Calculated properties

PBEsol run on Mn₃Rh (No. 221), (001) in-plane biaxial strain of +2.25%, no out-of-plane cell relaxation (remark: doubtful) finished: net magnetic moment = 0.35 μB per atom